When Ti3NbCu2 (space group P4/mmm) is calculated with PET-MAD-S 1.6 (machine-learned potential), the min. optical phonon freq. at Γ (imag. as negative) is 106.9 cm^-1.

We ran PET-OMat-S (machine-learned potential) on monoclinic Ga3Al2N3P2 (space group Cm) and found that its min. optical phonon freq. at Γ (imag. as negative) is 106.1 cm^-1.

We ran MACE-MPA-0 (machine-learned potential) on orthorhombic InCo2AsP (space group Fmm2) (remark: doubtful: it relaxed to a cell whose proportions differ from the given one's by over 8%) and found that its min. optical phonon freq. at Γ (imag. as negative) is 77.99 cm^-1.

When trigonal RbAgSiBr6 (space group P312) is calculated with SevenNet-0+D3(BJ) (machine-learned potential), the min. optical phonon freq. at Γ (imag. as negative) is -25.11 cm^-1.

When hexagonal Li4Zn3 (space group P6/mmm) is calculated with PBEsol, the min. optical phonon freq. at Γ (imag. as negative) is 78.38 cm^-1.

When orthorhombic TiNiSi3 (space group Cmmm) is calculated with MACE-MPA-0 (machine-learned potential), the min. optical phonon freq. at Γ (imag. as negative) is 58.24 cm^-1.

When tetragonal CoAu2Ni2 (space group I4mm) is calculated with EAM (force field), the min. optical phonon freq. at Γ (imag. as negative) is 68.19 cm^-1.

When Sr2IrCoSi2 (space group P-4m2) is calculated with SevenNet-0 (machine-learned potential) (remark: doubtful: it relaxed to a cell whose proportions differ from the given one's by over 8%), the min. optical phonon freq. at Γ (imag. as negative) is 77.87 cm^-1.

We ran PBEsol on wolframite-type gallium tantalate and found that its min. optical phonon freq. at Γ (imag. as negative) is 113.3 cm^-1, its average ε_∞ is 5.076 and its mean long-wavelength refractive index is 2.253.

We ran PBEsol on monoclinic Ta5Mn2 (space group C2/m) and found that its min. optical phonon freq. at Γ (imag. as negative) is 92.55 cm^-1.

When USn (space group R-3m) (+0.8% uniaxial strain along [0001]) is calculated with r2SCAN (remark: doubtful), the min. optical phonon freq. at Γ (imag. as negative) is 52.70 cm^-1.

When tetragonal Sr2CaRuO6 (space group I4/m) is calculated with HSE06, the min. optical phonon freq. at Γ (imag. as negative) is -48.01 cm^-1.

We ran PBEsol on trigonal GaAlPAs (space group P3m1) (-1.5% biaxial strain in the (0001) plane) and found that its min. optical phonon freq. at Γ (imag. as negative) is 74.80 cm^-1.

When monoclinic AsSbSeTe2 (space group C2) is calculated with SevenNet-l3i5 (machine-learned potential) (remark: doubtful: it relaxed to a cell whose proportions differ from the given one's by over 8%), the min. optical phonon freq. at Γ (imag. as negative) is 25.28 cm^-1.

When trigonal SrReTeO6 (space group P312) is calculated with PBEsol, the min. optical phonon freq. at Γ (imag. as negative) is -119.3 cm^-1.

We ran MEAM (force field) on tetragonal Mn3CoNi12 (space group P4/mmm) and found that its min. optical phonon freq. at Γ (imag. as negative) is 76.87 cm^-1.

When tetragonal Sr2Rh2GeSi (space group P4mm) is calculated with PET-OMat-S (machine-learned potential), the min. optical phonon freq. at Γ (imag. as negative) is 94.74 cm^-1.

When triclinic C10H4N2S2 (space group P-1) (at 2 GPa) is calculated with rVV10, the min. optical phonon freq. at Γ (imag. as negative) is 68.83 cm^-1.

When V6RuPd (space group Pm-3) is calculated with MACE-MPA-0 (machine-learned potential), the min. optical phonon freq. at Γ (imag. as negative) is 101.4 cm^-1.

We ran PET-OMat-S (machine-learned potential) on tetragonal Ba2Ni2Pd2Sb3 (space group I-4m2) and found that its min. optical phonon freq. at Γ (imag. as negative) is 48.02 cm^-1.

We ran SevenNet-0 (machine-learned potential) on tetragonal K2TcFCl5 (space group I4mm) and found that its min. optical phonon freq. at Γ (imag. as negative) is -43.51 cm^-1.

We ran PET-MAD-S 1.6 (machine-learned potential) on monoclinic Cd3Mg4SSe6 (space group Cm) and found that its min. optical phonon freq. at Γ (imag. as negative) is 40.17 cm^-1.

When triclinic C20H20F6O4PS12 (space group P-1) (at 6 GPa) is calculated with r²SCAN+D3(BJ), the min. optical phonon freq. at Γ (imag. as negative) is 55.67 cm^-1.

We ran SevenNet-0 (machine-learned potential) on tetragonal Au6InSb (space group I4/mmm) and found that its min. optical phonon freq. at Γ (imag. as negative) is 11.81 cm^-1.

We ran SevenNet-0 (machine-learned potential) on orthorhombic Nb2Mo2CN2 (space group Imm2) and found that its min. optical phonon freq. at Γ (imag. as negative) is 71.46 cm^-1.

We ran PBEsol on orthorhombic Mg2MnSe3 (space group Imm2) and found that its min. optical phonon freq. at Γ (imag. as negative) is 59.32 cm^-1.

We ran optB88-vdW on rhombohedral ordered In0.5Al0.5S (space group R-3m) and found that its min. optical phonon freq. at Γ (imag. as negative) is 33.76 cm^-1.

We ran PET-MAD-S 1.6 (machine-learned potential) on Bi2YS4I (space group C2/m) (remark: doubtful: it relaxed to a cell whose proportions differ from the given one's by over 8%) and found that its min. optical phonon freq. at Γ (imag. as negative) is 36.15 cm^-1.

When tetragonal Hf4CrN4 (space group I4/m) is calculated with MACE-MPA-0 (machine-learned potential), the min. optical phonon freq. at Γ (imag. as negative) is 98.23 cm^-1.

We ran PBEsol on tetragonal ZrNiPdSi2 (space group I-4m2) and found that its min. optical phonon freq. at Γ (imag. as negative) is 114.9 cm^-1.

We ran r²SCAN+D3(BJ) on C3H6N8O6 (space group P-1) and found that its min. optical phonon freq. at Γ (imag. as negative) is 40.26 cm^-1.

We ran HSE06 on hexagonal Pt2Al (space group P63/mmc) and found that its min. optical phonon freq. at Γ (imag. as negative) is 63.34 cm^-1.